Computed values

Ti2Ru2C3 (C2/m) / PBEsol / Debye temperature (elastic): 556.8 K
MnCaSe₂O₈ (C2/m) / PBEsol / Debye temperature (elastic): 368.0 K
ZnLaPO (R-3m) / PBEsol / Debye temperature (elastic): 382.8 K
Hg2Cu3 (C2/m) / PBEsol / Debye temperature (elastic): 198.2 K
AlCuY₂ (P4/mmm) / HSE12s / Debye temperature (elastic): 338.0 K
CdLiCsSe₂ (I-4m2) / PBEsol / Debye temperature (elastic): 191.1 K
Nb₅TaN₃ (Cm) / PBEsol / Debye temperature (elastic): 539.6 K
HfLa₂MgO₆ (R3) / PBEsol / Debye temperature (elastic): 396.8 K
SnSi₅ (I-4m2) / WC / Debye temperature (elastic): 468.2 K
YSc2Ga2N5 (R-3m) / PBEsol / Debye temperature (elastic): 581.6 K
Fe₃Ni₂Co (C2/m) / EAM (force field) / Debye temperature (elastic): 356.6 K
Nb₄CN₃ (P2/m) / PBEsol / Debye temperature (elastic): 738.4 K
TaLiO₂ (P6₃/mmc) / PBEsol / Debye temperature (elastic): 535.1 K
Ti₂Ge₃C₅ (R3m) / PBEsol / Debye temperature (elastic): 607.4 K
MoMgTeO₆ (P312) / LDA+U / Debye temperature (elastic): 493.7 K
BeCdSe2 (I-42d) / PBEsol / Debye temperature (elastic): 277.8 K
FeV₃O₆ (R3) / PET-OMat-S (machine-learned potential) / Debye temperature (elastic): 405.9 K
AlZr₂Sc (P4/mmm) / r²SCAN / Debye temperature (elastic): 323.7 K
PbB2GeO6 (R-3) / PBEsol / Debye temperature (elastic): 462.8 K
Cd₄S₃Te (Pmn2₁) / Stillinger-Weber (force field) / Debye temperature (elastic): 282.8 K
TiHfNS (R3m) / PBEsol / Debye temperature (elastic): 530.1 K
K₃CsS₂ (P-4m2) / PBEsol / Debye temperature (elastic): 175.7 K
SrGeN2 (I-42d) / PBEsol / Debye temperature (elastic): 444.0 K
NiAuIn (Imma) / PBEsol / Debye temperature (elastic): 266.5 K